At the PBE+D3(BJ) level, monoclinic TaTe2 (space group C2/m) (-4.5% uniaxial strain along [100], other dimensions held) shows a mean distance to the nearest neighbour of 2.723 Å, a shortest distance from Ta to its first shell of neighbours of 2.662 Å and a longest distance from Ta to its first shell of neighbours of 2.880 Å.
According to DFT (PBEsol), the strontium aluminum tantalum oxide Sr2AlTaO6 (space group C2/m) (+3% uniaxial strain along [010], other dimensions held) has a mean distance to the nearest neighbour of 2.098 Å, a shortest distance from Ta to its first shell of neighbours of 1.984 Å and a longest distance from Ta to its first shell of neighbours of 1.999 Å.
According to DFT (PBEsol), intermetallic Li2Lu (space group Fd-3m) (on the lattice of Li2La) has a mean distance to the nearest neighbour of 3.165 Å and a mean distance from the Lu site to its 16 nearest neighbours of 3.549 Å.
According to PBE+D3(BJ), InAlPCl (space group R3m) (on the lattice of AuAlPCl) has a mean distance to the nearest neighbour of 2.528 Å and a mean distance from the In site to its 3 nearest neighbours of 2.797 Å.
According to DFT (PBE), CoNiGeSi (space group P21) (-1.5% biaxial strain in the (010) plane, other dimensions held) has a mean distance to the nearest neighbour of 2.355 Å, a shortest distance from Si to its first shell of neighbours of 2.340 Å and a longest distance from Si to its first shell of neighbours of 2.842 Å.
According to r2SCAN meta-GGA, the scandium aluminum nitride ScAlN2 (space group Cm) (-1.5% biaxial strain in the (010) plane, other dimensions held) has a mean distance to the nearest neighbour of 1.916 Å, a shortest distance from Al to its first shell of neighbours of 1.836 Å and a longest distance from Al to its first shell of neighbours of 1.941 Å.
According to DFT (PBEsol), a sheet of InScSTe2 (+2% biaxial strain in its plane) has a mean distance to the nearest neighbour of 2.759 Å, a height between the outermost atoms of 6.375 Å, a shortest distance from Te to its first shell of neighbours of 2.824 Å and a longest distance from Te to its first shell of neighbours of 3.114 Å.
At the r2SCAN meta-GGA level, TaNb4C5 (space group Amm2) (on the lattice of TaNb4N5) shows a mean distance to the nearest neighbour of 2.228 Å and a mean distance from the C site to its 6 nearest neighbours of 2.230 Å.
At the DFT (PBEsol) level, an atomically thin sheet of GeS (on the lattice of GeSe) shows a mean distance to the nearest neighbour of 2.358 Å, a height between the outermost atoms of 2.387 Å and a mean distance from the S site to its 3 nearest neighbours of 2.493 Å.
According to DFT-LDA, MgMn2S4 (space group Fd-3m) (-4.5% uniaxial strain along [110], other dimensions held) has a mean distance to the nearest neighbour of 2.276 Å, a shortest distance from Mg to its first shell of neighbours of 2.319 Å and a longest distance from Mg to its first shell of neighbours of 2.323 Å.
At the r2SCAN meta-GGA level, the tin silicide Sn5Si11 (space group Pm) (on the lattice of Ge5Si11) shows a mean distance to the nearest neighbour of 2.329 Å and a mean distance from the Sn site to its 4 nearest neighbours of 2.532 Å.
At the DFT (PBE) level, intermetallic MnFePd3Ni3 (space group P-4m2) (+1% uniaxial strain along [110], other dimensions held) shows a mean distance to the nearest neighbour of 2.629 Å, a shortest distance from Ni to its first shell of neighbours of 2.622 Å and a longest distance from Ni to its first shell of neighbours of 2.684 Å.
At the DFT (PBEsol) level, Tl3ClBr2 (space group P-6m2) (+3.38% shear strain between [0001] and [1-100]) shows a mean distance to the nearest neighbour of 3.172 Å, a shortest distance from Cl to its first shell of neighbours of 3.117 Å and a longest distance from Cl to its first shell of neighbours of 3.228 Å.
At the DFT (PBE) level, Mn2PBr (space group Cm) (+2% uniaxial strain along [100], other dimensions held) shows a mean distance to the nearest neighbour of 2.415 Å, a shortest distance from P to its first shell of neighbours of 2.349 Å and a longest distance from P to its first shell of neighbours of 2.491 Å.
At the DFT (PBE) level, intermetallic PdAg5Sn2 (space group Pmm2) (+3% biaxial strain in the (100) plane, other dimensions held) shows a mean distance to the nearest neighbour of 2.929 Å, a shortest distance from Pd to its first shell of neighbours of 2.852 Å and a longest distance from Pd to its first shell of neighbours of 3.125 Å.
At the DFT-LDA level, CoNi3GeSi3 (space group Pm) (+2.4% biaxial strain in the (001) plane, other dimensions held) shows a mean distance to the nearest neighbour of 2.282 Å, a shortest distance from Si to its first shell of neighbours of 2.261 Å and a longest distance from Si to its first shell of neighbours of 2.798 Å.